First-principles data

| Formula | Symmetry | Functional | Remark | Formation energy referenced to the I$\bar{4}$m2 phases of Ga$_2$BP$_2$As and Ga$_2$BP$_2$Sb [meV atom⁻¹] |
|---|---|---|---|---|
| AsB$_2$Ga$_4$P$_4$Sb | C222, orthorhombic | DFT-LDA | doubtful: it includes the strain energy of another functional's geometry | 4.881 |